An ordered monolayer of the carboxylic acid C19H38O2 (R-COOH → RCOO* + H*, R = octadecyl, H* on a surface anion) on bare α-Al2O3(0001) (5.11 molecules per nm², 1 per cell) was studied in BEEF-vdW on rev-vdW-DF2 geometries (remark: not checked against measurements), where its reaction energy per molecule (from the uncoated surface and the gas, negative if favourable) equals -3.01 eV.
PtCl₂(CO)₂ + SiH₂I₂ → PtClI(CO)₂ + SiH₂ClI (gas-phase ligand exchange) was studied in transition-state theory with Eckart tunneling on ωB97M-V//ωB97X-D3(BJ) (remark: not checked against measurements), where its log10 of the rate constant in cm³ molecule⁻¹ s⁻¹ (100 °C, high-pressure limit) equals -25.8, its log10 of the rate constant in cm³ molecule⁻¹ s⁻¹ (200 °C, high-pressure limit) equals -23.6, its log10 of the rate constant in cm³ molecule⁻¹ s⁻¹ (300 °C, high-pressure limit) equals -22.2 and its log10 of the rate constant in cm³ molecule⁻¹ s⁻¹ (400 °C, high-pressure limit) equals -21.1.
Within PBEsol ΔSCF on r2SCAN geometries, S on C's site next to interstitial H in C (Fd-3m) (charge +1, atom: C with 3 C at 1.51 to 1.56 Å and 1 S at 1.71 Å, 1.7 Å from the defect) (remark: such values missed their lab check) is found to have a core-level C 1s binding-energy shift (relative to the perfect crystal) of 0.96 eV.
the gas-phase ion-pair dissociation e⁻ + HfOCl₂ → HfCl₂⁺ + O⁻ + e⁻ was studied in CCSD(T)//ωB97X-D3(BJ) (remark: not checked against measurements), where its thermochemical threshold energy at 0 K equals 13.46 eV.
Within r2SCAN+rVV10//rev-vdW-DF2, the loss of one H atom from adsorbed CH₃CHCH to the Ni/Si-terminated NiSi(111) surface, leaving CH₂CHCH* and H* (remark: not checked against measurements) is found to have a reaction energy (each species adsorbed separately) of 0.01 eV.
BCl₂ adsorbed on the α-cristobalite SiO₂ (101) surface (4.9 single silanols nm⁻²) (molecular adsorbate, areal density 0.61 nm⁻²) was studied in r2SCAN+rVV10 (remark: at best metastable, as a reacted form is lower in r2SCAN+rVV10), where its deformation energy of the surface equals 0.38 eV, its deformation energy of the adsorbate equals 0.21 eV, its interaction energy of the deformed adsorbate and surface equals -1.40 eV, its nonlocal dispersion term of the adsorption energy equals -0.20 eV, its zero-point energy change on adsorption equals 0.05 eV and its highest harmonic wavenumber of the adsorbate equals 797 cm-1.
the step in which adsorbed (CH₃)₃CNH₂ and adsorbed O react to give adsorbed CH₃C(CH₂)(CH₃)NH₂ and adsorbed OH on Mo(110) was studied in r2SCAN+rVV10//rev-vdW-DF2 (remark: the same calculation in rev-vdW-DF2 missed its lab check), where its activation barrier from the separately adsorbed reactants equals 1.45 eV.
Within LAK on r2SCAN geometries, an O atom (bonded to 1 In and 3 Zn; 3.61 Å from the defect) at an O vacancy holding two H (charge +2; as one H on metal and a hydroxyl; the missing O was bonded to 1 In and 3 Zn; nearest metals Zn at 1.9 Å, Zn at 2.2 Å, In at 2.3 Å, Zn at 2.8 Å and Zn at 3.1 Å) in amorphous In-Zn oxide (In:Zn = 1:5) (remark: such values missed their lab check; a learned potential made the glass; the sign means little, as η is near 1) is found to have a quadrupole coupling C_Q of ¹⁷O of -1.10 MHz.
NiAs-type ScTe (at the r2SCAN equilibrium geometry) was studied in HSE06 + Boltzmann transport with a constant relaxation time (remark: the same calculation in r2SCAN missed its lab check on Hall coefficients for a constant mean free path; without dispersion, so weakly bound layers or chains may lie too far apart; so anisotropic that a polycrystal's value can lie far from the mean), where its ordinary weak-field Hall coefficient at 295 K (negative if electron-like) (field along a) equals -1.30 ×10⁻¹⁰ m³/C, its ordinary weak-field Hall coefficient at 295 K (negative if electron-like) (field along c) equals 8.25 ×10⁻¹⁰ m³/C and its ordinary weak-field Hall coefficient at 295 K (negative if electron-like) (averaged over directions) equals 1.88 ×10⁻¹⁰ m³/C.
Within LAK + Boltzmann transport with a constant mean free path, Cu3Au-type Pt₃Sc (at the r2SCAN equilibrium geometry) (remark: the same calculation in r2SCAN missed its lab check) is found to have an ordinary weak-field Hall coefficient at 295 K (negative if electron-like) of 2.94 ×10⁻¹⁰ m³/C.
Within r2SCAN meta-GGA, a Zn atom (bonded to 5 O; 2.51 Å from the defect) at interstitial H (charge +1; as a hydroxyl; nearest metals Zn at 2.4 Å, Zn at 2.5 Å, Zn at 2.6 Å, Ga at 2.6 Å and In at 2.6 Å) in InGaZnO₄ quenched into the amorphous state at 270 K ps⁻¹ (remark: such values missed their lab check; a learned potential made the glass) is found to have a quadrupole coupling C_Q of ⁶⁷Zn of 14.8 MHz and a field-gradient asymmetry η of 0.87.
Ta(NMe2)5 adsorbed on Si(100)-(2×1), with one NH2 and one H on each dimer, and every NH2 on the same side of the row (molecular adsorbate, areal density 0.85 nm⁻²) was studied in r2SCAN+rVV10 (remark: not checked against measurements), where its adsorption energy (negative if bound) equals -0.70 eV.
Within PBEsol on r2SCAN geometries, Ru migration by the interstitial mechanism in W (Pm-3n) (remark: not checked against measurements; activation energies built on it missed their lab check) is found to have a migration barrier (in all three dimensions) of 0.58 eV.
Molybdenum diffusion via vacancies in ZrN (Fm3̄m) (substituting for Zr, as a complex with a vacant Zr site) was studied in optB86b-vdW on r2SCAN geometries (remark: not checked against measurements), where its solute-vacancy binding energy (positive if they attract) equals 0.17 eV.
antipolar orthorhombic (Pbca) ZrO2 with Ce on 6.25% of the cation sites, with the dopants filling adjacent cation planes in turn, normal to the polar phase's c axis (Zr₃₀Ce₂O₆₄ cell at its equilibrium lattice parameters) was studied in DFT-LDA (remark: not checked against measurements), where its calculated band gap (counting any defect levels) equals 2.3 eV.
the gas-phase dissociation Zn(allyl)Me⁺ → ZnMe + allyl⁺ was studied in ωB97M-V//ωB97X-D3(BJ) (remark: not checked against measurements), where its dissociation energy at 0 K equals 2.63 eV.
Within DFT (PBEsol), the Al adatom on Al-terminated CsCl-type RhAl(210) (ideal cut, lowest-energy termination) (remark: not checked against measurements) is found to have an effective formation energy (against the bulk, stoichiometric crystal at 300 °C) of 1.34 eV.
the reaction Ni(CH2CHCH2)(Cp)* + O* → Ni(cyclo[CCHCHCHCH])(CH2CHCH2)* + OH* on Ni(111) was studied in harmonic transition-state theory on rev-vdW-DF2 (remark: this method missed its lab check on barriers), where its log10 of the backward rate constant in s⁻¹ (300 °C, per site at unit coverages) equals -8.1.
The etch step *PtF4 + *F → PtF5(g) (the Pt is an adatom, and takes F from the terrace) on Pt(111) + 8.4 F nm⁻² (terrace) (surface unit cell of 1.07 nm²) was studied in r2SCAN+rVV10 (remark: not checked against measurements; its electronic state is in doubt), where its reaction energy (to the adsorbed products, before desorption) equals 0.31 eV and its reaction energy (to the adsorbed product in its lowest form found) equals 0.20 eV.
CH₃CH(O)CH₂N(CH₂)CH₂* decomposition to CH₃CH(O)CH₂NCH₂* + CH₂* on an Ni-terminated δ-Ni₂Si(100) slab with axes labelled so that b < a < c was studied in r2SCAN+rVV10//rev-vdW-DF2 (remark: the same calculation in rev-vdW-DF2 missed its lab check), where its activation barrier from the adsorbed reactant equals 1.31 eV.
Within HSE06 hybrid DFT, an O vacancy close to the o-Hf₀.₅Zr₀.₅O₂(100)/a-SiO₂ heterointerface (0.3 Å into the orthorhombic Hf0.5Zr0.5O2 from interface 2, at a site bonded to 1 Hf + 1 Si + 1 Zr) (remark: one site in one model; the defect moves or rebonds away from this site) is found to have a net spin moment (charge state +2) of 0.00 μB and a shortest distance across the vacancy, Si-Hf (charge state +2) of 2.99 Å.
heavily phosphorus-doped Si₃Ge (P-4m2, doping concentration 3.8 × 10²⁰ cm⁻³, 3.12% of the Ge sublattice) (periodically doped ordered alloy, neutral impurities, r2SCAN cell parameters from before doping, excluding SOC) was studied in TASK on r2SCAN geometries (remark: not checked against measurements; the sampled k-points may miss some valleys), where its Fermi level above the conduction band edge (undoped host with as many electrons in jellium) equals 0.350 eV.
Within scalar-relativistic MP2, an isolated pair of neutral O and Au atoms (lowest electronic state found, relative to the separate atoms) (remark: not checked against measurements) is found to have an interaction energy (1.1 Å apart) of 34.98 eV, an interaction energy (1.2 Å apart) of 19.18 eV, an interaction energy (1.3 Å apart) of 9.559 eV, an interaction energy (1.4 Å apart) of 3.939 eV, an interaction energy (1.5 Å apart) of 0.894 eV and an interaction energy (1.6 Å apart) of -0.681 eV.
Within r2SCAN meta-GGA, (Mg, Hf)-codoped wurtzite AlN (12.5% and 12.5% of cation sites, respectively) with alternating doped and undoped basal planes (relaxed lattice, Al₃₆Mg₆Hf₆N₄₈ simulation cell, single ferroelectric domain) (remark: the same calculation in r2SCAN+rVV10 missed its lab check) is found to have a piezoelectric constant d33 of 8.6 pm/V, a piezoelectric constant d31 of -3.4 pm/V, a piezoelectric constant d15 of -3.4 pm/V and a piezoelectric constant d33,f of a clamped film (along c) of 5.87 pm/V.
Within ωB97M(2)//ωB97M-V, the gas-phase reaction SiCl3OH → SiCl2O + HCl (remark: the same calculation in ωB97M-V missed its lab check on main-group barriers; the saddle lies below the separated products) is found to have an activation enthalpy at 298 K (one step) of 248.7 kJ/mol.
h-BN-like GaN with 16.7% Sc substitution on the cation sublattice, layers constrained to be planar (in-plane cell vectors of the wurtzite phase's (0001) plane scaled by -3% biaxial strain, one special quasi-random Ga₄₀Sc₈N₄₈ cell) was studied in r2SCAN+rVV10 (remark: not checked against measurements), where its energy relative to the wurtzite film equals 604.7 meV per formula unit.
BiLi (P4/mmm) (at the r2SCAN equilibrium geometry) was studied in LAK + Boltzmann transport with a constant mean free path (remark: the same calculation in r2SCAN missed its lab check; a component's sign depends on the scattering that is assumed; so anisotropic that a polycrystal's value can lie far from the mean), where its ordinary weak-field Hall coefficient at 295 K (negative if electron-like) (field along a) equals 1.40 ×10⁻¹⁰ m³/C, its ordinary weak-field Hall coefficient at 295 K (negative if electron-like) (field along c) equals -0.374 ×10⁻¹⁰ m³/C and its ordinary weak-field Hall coefficient at 295 K (negative if electron-like) (averaged over directions) equals 0.806 ×10⁻¹⁰ m³/C.
interstitial B at the MoSi₂(110)/TaN(0001) coincidence interface (tetragonal MoSi₂, Ta-terminated WC-type TaN) (area per solute 0.71 nm², supercell with 4:9 surface cells, rotation angle 0.1°, in-plane strains in TaN of 2.8% and 2.5%) was studied in r2SCAN meta-GGA (remark: not checked against measurements; an idealized interface, with no sites tried inside the TaN; the host has moments that may be an artifact; the conductor would break within itself first), where its free-surface segregation energy from an interstitial site in bulk MoSi2 (negative if bound) (solute on the MoSi2 fracture surface) equals -1.92 eV.
Within ωB97M-V//ωB97X-D3(BJ), the gas-phase dissociation RhMeF2⁺ → RhF2⁺ + CH3 (remark: not checked against measurements) is found to have a dissociation energy at 0 K of 2.50 eV.
the product complex of the gas-phase reaction Si(CH3)3(NHSi(CH3)3) + Si(OH)2(OSiH3)2 → Si(CH3)3(OSi(OH)(OSiH3)2) + Si(CH3)3(NH2) (singlet; second reactant: a molecular model of a geminal silanol; surface modeled: silica) was studied in ωB97M-V//ωB97X-D3(BJ) (remark: not checked against measurements), where its enthalpy at 298 K relative to the separated reactants equals -101.3 kJ/mol.
Within rev-vdW-DF2, subsurface hydrogen occupying an interstitial position in Si-terminated C54-type TiSi₂(111) (axes a < b < c, 1.5 H atoms/nm², most stable site 2.15 to 4.3 Å deep) (remark: this method missed its lab check on pure metals; the clean surface is partly reconstructed) is found to have an absorption energy (H taken from gaseous ½ H2, negative if exothermic) of 0.55 eV and an energy relative to H on the surface of 0.82 eV.
Interstitial silver (Agᵢ) diffusion in Ti₂CN (I4₁/amd) (atomically ordered alloy) was studied in PBEsol on r2SCAN geometries (remark: not checked against measurements), where its migration barrier (along [100]) equals 1.80 eV, its migration barrier (in all three dimensions) equals 1.84 eV, its solution energy at the highest saddle (against bulk Ag) equals 12.30 eV, its energy of the true interstitial above the lowest form, where it takes a host atom's site equals 0.97 eV and its migration barrier as a true interstitial, never resting on a host atom's site equals 0.87 eV.